Calculated properties

the reaction AlH₂(NH₃)⁺(g) → AlH₂⁺(g) + NH₃(g) was studied in ωB97M-V//ωB97X-D3(BJ) (remark: not checked against measurements), where its ΔE of dissociation at 0 K equals 2.51 eV.

Within ωB97M-V//ωB97X-D3(BJ), the gas-phase dissociation BCl(NEtMe)⁻ → BCl⁻ + NEtMe (remark: not checked against measurements) is found to have a ΔE of dissociation at 0 K of 4.31 eV.

Within ωB97M-V//ωB97X-D3(BJ), formation of the F⁺ fragment ion from gaseous CHF₂CF₂CHF₂⁺ by neutral loss of CHF₂CFCHF₂ (parent molecule: 1,1,2,2,3,3-hexafluoropropane) (remark: not checked against measurements) is found to have a ΔE of dissociation at 0 K of 11.02 eV.

Within ωB97M-V//ωB97X-D3(BJ), the gas-phase dissociation SnCl(OH)⁺ → Sn(OH)⁺ + Cl (remark: not checked against measurements) is found to have a ΔE of dissociation at 0 K of 1.06 eV.

the HfCl₂⁺ + Br dissociation pathway of isolated HfCl₂Br⁺ was studied in ωB97M-V//ωB97X-D3(BJ) (remark: not checked against measurements), where its ΔE of dissociation at 0 K equals 4.22 eV.

Within ωB97M-V//ωB97X-D3(BJ), the gas-phase dissociation SbCl2(SMe)⁺ → SbCl2⁺ + SMe (remark: not checked against measurements) is found to have a ΔE of dissociation at 0 K of 1.82 eV.

Within ωB97M-V//ωB97X-D3(BJ), the BCl(PH₃)⁺ + Cl dissociation pathway of isolated BCl₂(PH₃)⁺ (remark: not checked against measurements) is found to have a ΔE of dissociation at 0 K of 5.22 eV.

the gas-phase dissociation WCp(CO)(NO)⁺ → W(CO)(NO)⁺ + Cp was studied in ωB97M-V//ωB97X-D3(BJ) (remark: not checked against measurements; the double hybrid and the other functionals disagree; a ground state's spin is unsure; spin-contaminated), where its ΔE of dissociation at 0 K equals 5.40 eV.

Within ωB97M-V//ωB97X-D3(BJ), the gas-phase dissociation Ru(PhEt)(chd)⁻ → Ru(chd)⁻ + PhEt (PhEt: ethylbenzene, chd: 1,3-cyclohexadiene) (remark: not checked against measurements; the ion is at best metastable) is found to have a ΔE of dissociation at 0 K of 2.25 eV.

Within ωB97M-V//ωB97X-D3(BJ), the gas-phase dissociation InCl(NEtMe)⁺ (rearranged) → In(NEtMe)⁺ + Cl (remark: not checked against measurements; the ion is at best metastable) is found to have a ΔE of dissociation at 0 K of 2.26 eV.

Within ωB97M-V//ωB97X-D3(BJ), the gas-phase dissociation InH2(NEtMe)⁺ → InH(NEtMe) + H⁺ (remark: not checked against measurements) is found to have a ΔE of dissociation at 0 K of 9.24 eV.

the gas-phase dissociation AsCl2(NHtBu)⁺ → AsCl2⁺ + NHtBu was studied in ωB97M-V//ωB97X-D3(BJ) (remark: not checked against measurements; the ion is at best metastable), where its ΔE of dissociation at 0 K equals 2.79 eV.

the gas-phase dissociation InMeEt⁻ → InEt⁻ + CH3 was studied in ωB97M-V//ωB97X-D3(BJ) (remark: not checked against measurements), where its ΔE of dissociation at 0 K equals 2.26 eV.

the gas-phase dissociation SnMe(NH2)2⁺ → Sn(NH2)2⁺ + CH3 was studied in ωB97M-V//ωB97X-D3(BJ) (remark: not checked against measurements), where its ΔE of dissociation at 0 K equals 3.07 eV.

Within ωB97M-V//ωB97X-D3(BJ), the gas-phase dissociation MoCp(allyl)(CO)2⁺ → Mo(allyl)(CO)2 + Cp⁺ (remark: not checked against measurements; a ground state's spin is unsure) is found to have a ΔE of dissociation at 0 K of 6.52 eV.

Within ωB97M-V//ωB97X-D3(BJ), the gas-phase dissociation Me-amd⁻ → CH3NCNCH3⁻ + CH3 (parent molecule: the neutral radical of the N,N'-dimethylacetamidinato ligand) (remark: not checked against measurements) is found to have a ΔE of dissociation at 0 K of 3.43 eV.